Calculated properties

Compound & Case & Functional & Remark & Result \\
\hline
thermal ALD of Ir on Ir(211) from Ir(C2H4)2Cp, then CH3OH & doses: 10 Pa for 2 s then 100 Pa for 10 s, with 5 s purges & a mean-field microkinetic model on RPBE//rev-vdW-DF2 (worse than guessing on published processes) & this model missed its lab check; every site acts as a step edge in the model; the precursor already loosens a ligand as it lands; the model has no sink for the precursor's carbon, so any that stays limits growth; no growth of Ir, with solid C favoured; that may be false, as this functional puts deposition too far uphill; not yet steady & net number of Ir atoms deposited per unit area per cycle at 100 °C 0.040 atoms/nm²; net number of Ir atoms deposited per unit area per cycle at 200 °C 0.022 atoms/nm²; net number of Ir atoms deposited per unit area per cycle at 300 °C 0.00 atoms/nm² \\
thermal ALD of IrSi on Si-terminated IrSi(011) (axes b < a < c) from Ir(acac)3, then SiH4, then H2 & doses: 10 Pa for 2 s then 100 Pa for 10 s then 100 Pa for 10 s, with 5 s purges, acac: acetylacetonate & a mean-field microkinetic model on rev-vdW-DF2 (worse than guessing on published processes) & this model missed its lab check; growth from the precursor alone may be false; the model has no sink for the precursor's carbon, so any that stays limits growth; unlimited, CVD-like growth from an endless supply of gas, off the film's composition, with solid C favoured & net number of Ir atoms deposited per unit area per cycle at 300 °C 4.0 atoms/nm²; net number of Si atoms deposited per unit area per cycle at 300 °C 6.7 atoms/nm² \\